Q: What does GAM give for a neutral S-on-Sb antisite (3-fold site) in a sheet of Sb2AsS2 (30-atom cell, from the pure elements) (remark: doubtful: it includes the strain energy of another functional's geometry)?
A: The defect formation energy is 0.4 eV.

Q: What does N12 give for the point defect Bi_Nb in Nb2GaC MAX phase (sublattice concentration 1/16)?
A: The density of electronic states g(E) within roughly 0.4 eV on either side of the Fermi level is 0.437 states/eV per atom.

Q: What does r2SCAN+D3(BJ) give for the point defect Sb_S (site 1 of 5) in Mo4S5Se3 (P3m1) (6.67% Sb doping)?
A: The cell length a is 3.226 angstrom, the lattice parameter c is 25.36 angstrom, the average nearest-neighbor distance at the 3-coordinate dopant site is 2.751 angstrom and the ΔV/V (per-atom volumes) is 1.332 %.

Task: estimate the PET-OMat-S (machine-learned potential) result for Pr2Pt2In (P4/mbm).
Answer: C44 37.77 GPa, ν_H 0.349, polycrystalline longitudinal sound velocity 3.406 km/s, polycrystalline transverse sound velocity 1.640 km/s and θ_D^el 188.9 K

Q: What does hybrid DFT (HSE06) give for the (11-20) surface plane of ScVO3 (R-3) (slab thickness = 5.1 Å) (remark: doubtful)?
A: The E_vac − E_CBM is 4.0 eV.

Task: estimate the HSE12s result for a 2D slab of Nb3TeI7 (P3m1) (3-layer slab) (remark: doubtful: the gap is so narrow that the bands may be crossed or inverted).
Answer: calculated band gap E_g 0.1 eV

Task: estimate the WC result for the (11-20) surface plane of CsMnVCl6 (P312) (slab thickness = 9.5 Å).
Answer: maximum atom-resolved spin moment 4.635 Bohr magnetons

Q: What does HISS give for TiWP2 (P-3m1)?
A: The density of electronic states g(E) within roughly 0.4 eV on either side of the Fermi level is 0.305 states/eV per atom.

Q: What does DFT (r2SCAN) give for the point defect Ar_i[0] in Sr2CaCu2 (P4/mbm) (30-atom host supercell, chemical potentials taken from the elemental phases)?
A: The defect formation energy is 2.6 eV.

Q: What does rev-vdW-DF2 give for a 2D slab of Bi2Sb2STe5 (Cm) (1L)?
A: The E_f is -0.1 eV/atom.

Q: What does PBE0 give for K2ZnBr4 (P21/m)?
A: The calculated largest energy gap near the Fermi level is 5.705 eV and the calculated energy gap between occupied and unoccupied states is 5.705 eV.

Task: estimate the HSE12 result for Ti6Co2NiPd3 (Cmmm).
Answer: V/N 14 Å³ per atom